r2SCAN-D4//rev-vdW-DF2 predicts that solid Zr(C8H14NO2)2(OtBu)2 (C8H14NO2 has SMILES CC1(C)COC(C(C)(C)[O-])=N1) (molecular solid, space group P21/c, 4 f.u. per primitive cell, ordered approximation to the disordered crystal) (remark: the same calculation in rev-vdW-DF2 missed its lab check on differences between like compounds) has a ΔE_sub (static, no vibrations) of 119.1 kJ mol⁻¹, an enthalpy of sublimation at 298 K, estimated as the static sublimation energy minus 2RT of 114.1 kJ mol⁻¹ and a van der Waals (D4) contribution to the static-lattice sublimation energy of 84.1 kJ mol⁻¹. PBE0-D4//rev-vdW-DF2 predicts that the sublimation 1/2 Zn2(C9H18NO)2(Et)2(s) → ZnC11H23NO(g) (C9H18NO has SMILES CC1(C)CCCC(C)(C)N1[O-]) (molecular solid crystallizing in C2/c, primitive cell containing 2 formula units) (remark: the same calculation in rev-vdW-DF2 missed its lab check on differences between like compounds) has a ΔE_sub (static, no vibrations) of 123.6 kJ mol⁻¹ and an enthalpy of sublimation at 298 K, estimated as the static sublimation energy minus 2RT of 118.6 kJ mol⁻¹. r2SCAN-D4//rev-vdW-DF2 predicts that solid Co(C5Me5)2 (molecular crystal, space group Cmce, 2 formula units per primitive cell) (remark: the same calculation in rev-vdW-DF2 missed its lab check on differences between like compounds; the crystal has an imaginary mode) has a ΔE_sub (static, no vibrations) of 103.5 kJ mol⁻¹, a latent heat of sublimation at 298 K of 98.6 kJ mol⁻¹ and a van der Waals (D4) contribution to the static-lattice sublimation energy of 70.1 kJ mol⁻¹. rev-vdW-DF2 predicts that solid C10H24Cl2N6Si (SMILES CN(C)C(=N[Si](Cl)(Cl)N=C(N(C)C)N(C)C)N(C)C) (hypothetical P21/c molecular crystal with 4 formula units in the primitive cell, packing taken from the Ge analog) (remark: this method missed its lab check on differences between like compounds; this functional's sublimation energies depend on the pseudopotentials) has a ΔE_sub (static, no vibrations) of 140.9 kJ mol⁻¹, an enthalpy of sublimation at 298 K, estimated as the static sublimation energy minus 2RT of 136.0 kJ mol⁻¹, an E_coh (relative to isolated molecules at the in-crystal geometry) of 152.7 kJ mol⁻¹ and a monomer relaxation energy E(optimized) − E(crystal geometry) of -11.8 kJ mol⁻¹. rev-vdW-DF2 predicts that the sublimation Ga2(C2H6NO)2(Me)4(s) → Ga2(C2H6NO)2(Me)4(g) (C2H6NO has SMILES CN(C)[O-]) (molecular solid crystallizing in P21/c, primitive cell containing 2 formula units) (remark: this method missed its lab check on differences between like compounds; this functional's sublimation energies depend on the pseudopotentials) has a ΔE_sub (static, no vibrations) of 104.4 kJ mol⁻¹, a latent heat of sublimation at 298 K of 99.3 kJ mol⁻¹, an E_coh (relative to isolated molecules at the in-crystal geometry) of 108.8 kJ mol⁻¹ and a monomer relaxation energy E(optimized) − E(crystal geometry) of -4.4 kJ mol⁻¹. rev-vdW-DF2 predicts that solid Ru(C6H8)(C6H6) (C6H8 has SMILES C1=CCCC=C1) (crystal type: molecular, space group: P212121, formula units per primitive cell: 4) (remark: this method missed its lab check on differences between like compounds; this functional's sublimation energies depend on the pseudopotentials) has a ΔE_sub (static, no vibrations) of 100.9 kJ mol⁻¹, a latent heat of sublimation at 298 K of 94.9 kJ mol⁻¹, an E_coh (relative to isolated molecules at the in-crystal geometry) of 101.6 kJ mol⁻¹ and a monomer relaxation energy E(optimized) − E(crystal geometry) of -0.7 kJ mol⁻¹. r2SCAN-D4//rev-vdW-DF2 gives solid Al(iPr-guan)3 (hypothetical P-1 molecular crystal with 2 formula units in the primitive cell, packing taken from the In analog) (remark: the same calculation in rev-vdW-DF2 missed its lab check on differences between like compounds) a ΔE_sub (static, no vibrations) of 130.4 kJ mol⁻¹, a latent heat of sublimation at 298 K of 126.9 kJ mol⁻¹ and a van der Waals (D4) contribution to the static-lattice sublimation energy of 97.1 kJ mol⁻¹. rev-vdW-DF2 predicts that the sublimation 1/2 In2(C5H9O2)2(Et)4(s) → InC9H19O2(g) (C5H9O2 has SMILES [O-]CC1CCCO1) (molecular crystal, space group P21/c, 4 formula units per primitive cell, hypothetical packing copied from the Al analogue) (remark: this method missed its lab check on differences between like compounds; this functional's sublimation energies depend on the pseudopotentials) has a ΔE_sub (static, no vibrations) of 142.7 kJ mol⁻¹ and an enthalpy of sublimation at 298 K, estimated as the static sublimation energy minus 2RT of 137.7 kJ mol⁻¹. rev-vdW-DF2 predicts that the sublimation Al2(NEt2)2(tBu)2H2(s) → Al2(NEt2)2(tBu)2H2(g) (hypothetical P21/c molecular crystal with 2 formula units in the primitive cell, packing taken from the Ga analog) (remark: this method missed its lab check on differences between like compounds; this functional's sublimation energies depend on the pseudopotentials) has a ΔE_sub (static, no vibrations) of 122.5 kJ mol⁻¹, an enthalpy of sublimation at 298 K, estimated as the static sublimation energy minus 2RT of 117.5 kJ mol⁻¹, an E_coh (relative to isolated molecules at the in-crystal geometry) of 125.5 kJ mol⁻¹ and a monomer relaxation energy E(optimized) − E(crystal geometry) of -3.0 kJ mol⁻¹. rev-vdW-DF2 predicts that solid Nd(C12H22NO2)3 (C12H22NO2 has SMILES CCC(C=C([O-])C(C)(C)C)=NCCOC) (molecular solid crystallizing in P-1, primitive cell containing 2 formula units) (remark: this method missed its lab check on differences between like compounds; this functional's sublimation energies depend on the pseudopotentials) has a ΔE_sub (static, no vibrations) of 186.0 kJ mol⁻¹, an enthalpy of sublimation at 298 K, estimated as the static sublimation energy minus 2RT of 181.0 kJ mol⁻¹, an E_coh (relative to isolated molecules at the in-crystal geometry) of 200.9 kJ mol⁻¹ and a monomer relaxation energy E(optimized) − E(crystal geometry) of -14.9 kJ mol⁻¹. rev-vdW-DF2 predicts that solid Ga(C2H7N)H3 (C2H7N has SMILES CNC) (molecular crystal, space group C2/c, 4 formula units per primitive cell) (remark: this method missed its lab check on differences between like compounds; this functional's sublimation energies depend on the pseudopotentials) has a ΔE_sub (static, no vibrations) of 73.9 kJ mol⁻¹, a latent heat of sublimation at 298 K of 69.3 kJ mol⁻¹, an E_coh (relative to isolated molecules at the in-crystal geometry) of 76.1 kJ mol⁻¹ and a monomer relaxation energy E(optimized) − E(crystal geometry) of -2.2 kJ mol⁻¹. r2SCAN-D4//rev-vdW-DF2 predicts that the sublimation 1/2 Re2(CO)10(s) → ReC5O5(g) (molecular crystal, space group C2/c, 2 formula units per primitive cell) (remark: the same calculation in rev-vdW-DF2 missed its lab check on differences between like compounds) has a ΔE_sub (static, no vibrations) of 158.8 kJ mol⁻¹ and a latent heat of sublimation at 298 K of 152.8 kJ mol⁻¹. rev-vdW-DF2 gives Mg(C5H5)2(s) (hypothetical P21/c molecular crystal with 2 formula units in the primitive cell, packing taken from the Fe analog) (remark: this method missed its lab check on differences between like compounds; this functional's sublimation energies depend on the pseudopotentials) a ΔE_sub (static, no vibrations) of 83.3 kJ mol⁻¹, a latent heat of sublimation at 298 K of 77.1 kJ mol⁻¹, an E_coh (relative to isolated molecules at the in-crystal geometry) of 84.5 kJ mol⁻¹ and a monomer relaxation energy E(optimized) − E(crystal geometry) of -1.2 kJ mol⁻¹. r2SCAN-D4//rev-vdW-DF2 predicts that solid Ga(C8H20N3)H2 (C8H20N3 has SMILES CN(C)CC[N-]CCN(C)C) (molecular crystal, space group Pbcn, 4 formula units per primitive cell) (remark: the same calculation in rev-vdW-DF2 missed its lab check on differences between like compounds) has a ΔE_sub (static, no vibrations) of 82.2 kJ mol⁻¹, an enthalpy of sublimation at 298 K, estimated as the static sublimation energy minus 2RT of 77.3 kJ mol⁻¹ and a van der Waals (D4) contribution to the static-lattice sublimation energy of 51.2 kJ mol⁻¹. PBE0-D4//rev-vdW-DF2 predicts that the sublimation 1/2 Ga2(dmae)2Cl4(s) → GaC4Cl2H10NO(g) (molecular solid crystallizing in P21/c, primitive cell containing 2 formula units) (remark: the same calculation in rev-vdW-DF2 missed its lab check on differences between like compounds) has a ΔE_sub (static, no vibrations) of 141.9 kJ mol⁻¹ and a latent heat of sublimation at 298 K of 135.5 kJ mol⁻¹. r2SCAN-D4//rev-vdW-DF2 predicts that solid Ti(C5Me5)(C6H13N2)(Me)2 (C6H13N2 has SMILES CCN=C(C)[N-]CC) (molecular crystal, space group P212121, 4 formula units per primitive cell, hypothetical packing copied from the Hf analogue) (remark: the same calculation in rev-vdW-DF2 missed its lab check on differences between like compounds) has a ΔE_sub (static, no vibrations) of 102.5 kJ mol⁻¹, an enthalpy of sublimation at 298 K, estimated as the static sublimation energy minus 2RT of 97.6 kJ mol⁻¹ and a van der Waals (D4) contribution to the static-lattice sublimation energy of 69.9 kJ mol⁻¹. rev-vdW-DF2 predicts that solid Hf(C5Me5)(C9H13N2)(Me)2 (C9H13N2 has SMILES CC(C)(C)N=Cc1ccc[n-]1) (molecular solid crystallizing in P21/c, primitive cell containing 4 formula units) (remark: this method missed its lab check on differences between like compounds; this functional's sublimation energies depend on the pseudopotentials) has a ΔE_sub (static, no vibrations) of 136.4 kJ mol⁻¹, an enthalpy of sublimation at 298 K, estimated as the static sublimation energy minus 2RT of 131.5 kJ mol⁻¹, an E_coh (relative to isolated molecules at the in-crystal geometry) of 139.6 kJ mol⁻¹ and a monomer relaxation energy E(optimized) − E(crystal geometry) of -3.2 kJ mol⁻¹. rev-vdW-DF2 predicts that the formation of gas-phase BiI3 from crystalline BiI3 (R-3, layered, Z(primitive) = 2) (remark: this method missed its lab check on differences between like compounds; this functional's sublimation energies depend on the pseudopotentials) has a ΔE_sub (static, no vibrations) of 155.7 kJ mol⁻¹ and a latent heat of sublimation at 298 K of 150.8 kJ mol⁻¹. rev-vdW-DF2 gives solid Zn(C4H11NO)(acac)2 (C4H11NO has SMILES CN(C)CCO) (molecular solid crystallizing in P-1, primitive cell containing 2 formula units) (remark: this method missed its lab check on differences between like compounds; this functional's sublimation energies depend on the pseudopotentials) a ΔE_sub (static, no vibrations) of 148.6 kJ mol⁻¹, an enthalpy of sublimation at 298 K, estimated as the static sublimation energy minus 2RT of 143.7 kJ mol⁻¹, an E_coh (relative to isolated molecules at the in-crystal geometry) of 183.4 kJ mol⁻¹ and a monomer relaxation energy E(optimized) − E(crystal geometry) of -34.8 kJ mol⁻¹. r2SCAN+rVV10//rev-vdW-DF2 gives solid Al(C7H13N2)(Me)2 (C7H13N2 has SMILES CN=C(C)C=C(C)[N-]C) (molecular crystal, space group Pmmn, 2 formula units per primitive cell) (remark: the same calculation in rev-vdW-DF2 missed its lab check on differences between like compounds) a ΔE_sub (static, no vibrations) of 108.1 kJ mol⁻¹ and a latent heat of sublimation at 298 K of 103.0 kJ mol⁻¹. PBE0-D4//rev-vdW-DF2 gives the formation of gas-phase Mo2Cl10 from crystalline Mo2Cl10 (P-1 phase, molecular solid, 1 formula unit in each primitive cell) (remark: the same calculation in rev-vdW-DF2 missed its lab check on differences between like compounds; the crystal has an imaginary mode; the crystal's electronic state is unsure) a ΔE_sub (static, no vibrations) of 118.5 kJ mol⁻¹, a latent heat of sublimation at 298 K of 113.9 kJ mol⁻¹ and a van der Waals (D4) contribution to the static-lattice sublimation energy of 149.2 kJ mol⁻¹. PBE0-D4//rev-vdW-DF2 predicts that the sublimation Al2(C3H7S)6(s) → Al2(C3H7S)6(g) (C3H7S has SMILES CC(C)[S-]) (molecular crystal, space group P-1, 1 formula unit per primitive cell, an ordered model of a disordered crystal) (remark: the same calculation in rev-vdW-DF2 missed its lab check on differences between like compounds) has a ΔE_sub (static, no vibrations) of 143.1 kJ mol⁻¹, an enthalpy of sublimation at 298 K, estimated as the static sublimation energy minus 2RT of 138.1 kJ mol⁻¹ and a van der Waals (D4) contribution to the static-lattice sublimation energy of 151.0 kJ mol⁻¹. r2SCAN+rVV10//rev-vdW-DF2 predicts that solid Hf(acac)3(OiPr) (molecular crystal, space group Pna21, 4 formula units per primitive cell, hypothetical packing copied from the Zr analogue) (remark: the same calculation in rev-vdW-DF2 missed its lab check on differences between like compounds) has a ΔE_sub (static, no vibrations) of 160.4 kJ mol⁻¹ and an enthalpy of sublimation at 298 K, estimated as the static sublimation energy minus 2RT of 155.4 kJ mol⁻¹. PBE0-D4//rev-vdW-DF2 gives solid Ir(C5Me5)(C6H6) (molecular solid crystallizing in P-1, primitive cell containing 4 formula units) (remark: the same calculation in rev-vdW-DF2 missed its lab check on differences between like compounds) a ΔE_sub (static, no vibrations) of 89.6 kJ mol⁻¹, an enthalpy of sublimation at 298 K, estimated as the static sublimation energy minus 2RT of 84.6 kJ mol⁻¹ and a van der Waals (D4) contribution to the static-lattice sublimation energy of 108.4 kJ mol⁻¹.